Task: estimate the r²SCAN+rVV10 result for the reaction O-H* + Ta(NtBu)(NMe2)3 → O-Ta(NtBu)(NMe2)2* + HNMe2 (first ligand exchange) on hydroxylated α-Al2O3(0001) (15.3 bridging OH nm⁻²) (computational cell spanning 1.37 nm^2) (remark: not checked against measurements; other bonds change too).
Answer: reaction energy with reactants and products at infinite separation -1.57 eV

Task: estimate the rev-vdW-DF2 result for SiH3Cl(a) → SiH2Cl(a) + H(a) on Si-terminated t-MoSi2(112) predosed to a coverage of 19.4 Mo atoms/nm² (periodic surface cell of 1.24 square nanometres) (remark: not checked against measurements; an adsorbed state may be short-lived; it may split as it lands).
Answer: ΔE of reaction with adsorbates at infinite separation -2.29 eV

Task: estimate the HSE06-D3(BJ)//r²SCAN+rVV10 result for the etch step (*Ge)2(*GeF)SiF + F2(g) → (*Ge)(*GeF)SiF2 + *GeF (F2 breaking the Si-Ge back bond; Ge in place of three of the site's Si neighbours) on fluorine-passivated Si(100)-2×1 surface with one fluorine atom on each dimer atom (lateral cell size: 1.18 nm²) (remark: not checked against measurements).
Answer: reaction energy from separated reactants to product -6.26 eV

Q: What does RPBE//rev-vdW-DF2 give for the reaction Rh(acac)3* → Rh(acac)2* + acac* on Al/Rh-terminated RhAl(110) (acac: acetylacetonate) (remark: this method puts whole depositions too far uphill)?
A: The ΔE of reaction with adsorbates at infinite separation is -1.21 eV.

Task: estimate the rev-vdW-DF2//r²SCAN+rVV10 result for the reaction Cl* + H* → HCl(g) (recombinative desorption) at two bonded surface atoms (Ga-Cl and N-H) on otherwise uncovered (11-20) surface of GaN (1.14 nm² simulation cell) (remark: not checked against measurements; other bonds change too).
Answer: E_rxn to fully separated products 2.17 eV, reaction energy with products still adsorbed 1.81 eV and desorption energy of the gaseous product 0.36 eV

Task: estimate the r²SCAN+rVV10//rev-vdW-DF2 result for adsorbed SiF + adsorbed H → adsorbed HF + adsorbed Si over Rh(100) (remark: not checked against measurements).
Answer: ΔE of reaction with adsorbates at infinite separation 2.06 eV

Q: What does RPBE//rev-vdW-DF2 give for the surface step MoCl4* + Si* ⟶ MoCl3* + SiCl* on Mo5Si3(110) terminated by Si (remark: this method puts whole depositions too far uphill; a bond is so stretched that an adsorbate may be little more than its pieces)?
A: The ΔE of reaction with adsorbates at infinite separation is -1.35 eV.

Task: estimate the r²SCAN+rVV10//rev-vdW-DF2 result for decomposition of adsorbed Mo(PF3)6 to adsorbed Mo(PF3)5 and adsorbed PF3 on Mo(110) with 4.6 preadsorbed N atoms per nm² (periodic surface cell of 1.75 square nanometres) (remark: this method puts whole depositions too far uphill; the layer rearranges into a higher form than its reference, and a lower one may exist; an adsorbed state may be short-lived; the search may have missed a lower arrangement of the layer).
Answer: ΔE of reaction with adsorbates at infinite separation -2.70 eV

Task: estimate the RPBE//rev-vdW-DF2 result for *CH3CH2OH → *CH2CH2OH + *H on CO*-precovered Ir(111), 7.8 CO* nm⁻² (periodic surface cell of 1.03 square nanometres) (remark: not checked against measurements; the layer rearranges into a higher form than its reference, and a lower one may exist).
Answer: ΔE of reaction with adsorbates at infinite separation 1.00 eV

Task: estimate the HSE06-D3(BJ)//r²SCAN+rVV10 result for the reaction GeH3C4H9(g) → GeH2C4H9* + H* (dissociative adsorption) at neighbouring atoms of two dimers in one row (bare Ge and bare Ge) on unpassivated, adsorbate-free Ge(001) surface, 2×1 (2.56 nm² simulation cell) (remark: not checked against measurements; a state with two lone dangling bonds may have a lower, spin-polarized form).
Answer: reaction energy relative to the separated reactants -1.86 eV

Q: What does r²SCAN+rVV10//rev-vdW-DF2 give for *HCOO → *HCO + *O over Pt(111) (remark: not checked against measurements)?
A: The ΔE of reaction with adsorbates at infinite separation is 0.73 eV.

Q: What does rev-vdW-DF2 on r²SCAN+rVV10 geometries give for the reaction Si-H + HCl → Si-Cl + H2 of one molecule with one Si-H bond in hydrogenated amorphous silicon, with 10% H (modelled as H12Si108) (at one 1.49 Å bond picked for a low transition state, with the attacked Si bonded to H at 1.49, Si at 2.40, Si at 2.44 and Si at 2.47 Å, and the leaving H to 1 Si) (remark: the same calculation in r2SCAN+rVV10 missed its lab check on reaction energies; a learned potential made the glass; some cells of the glass have a lower form)?
A: The net reaction energy (zero at infinitely separated molecule and glass, byproduct evolved as free gas, exothermic negative) is -0.70 eV.

Task: estimate the rev-vdW-DF2 result for CH3_ads → CH2_ads + H_ads on aluminum-terminated NiAl(100) (remark: not checked against measurements).
Answer: ΔE of reaction with adsorbates at infinite separation -0.20 eV

Task: estimate the RPBE//rev-vdW-DF2 result for CH3CH2CH(ads) → CH3CH2C(ads) + H(ads) on Al/Cu-terminated θ-CuAl2(101) (remark: not checked against measurements).
Answer: ΔE of reaction with adsorbates at infinite separation 0.43 eV

Task: estimate the HSE06-D3(BJ)//r²SCAN+rVV10 result for the reaction O-H* + SiH(NMe2)3 → O-SiH(NMe2)2* + HNMe2 (first ligand exchange) on hydroxylated anatase TiO2(001) surface with a terminal OH density of 4.7 nm⁻² (1.28 nm² simulation cell) (remark: not checked against measurements).
Answer: energy of the separated products relative to the separated reactants -1.17 eV, reaction energy from separated reactants to separated products, best site found -1.26 eV, reaction energy from separated reactants to adsorbed products, before desorption -1.27 eV and desorption energy of the gaseous product 0.10 eV

Q: What does ωB97M-V//r²SCAN+rVV10 with a CCSD(T) cluster correction give for the reaction O-Si(OEt)3* → O-SiH(OEt)2* + MeCH=O (β-hydride elimination; following O-H* + Si(OEt)4 → O-Si(OEt)3* + EtOH; the grafted Si is bonded to one O of the surface) on α-cristobalite SiO2(101) terminated by 4.9 non-geminal single silanol groups per nm² (1.63 nm² simulation cell) (remark: not checked against measurements)?
A: The E_rxn to fully separated products is 2.34 eV, the reaction energy with products still adsorbed is 1.91 eV and the desorption energy of the gaseous product is 0.43 eV.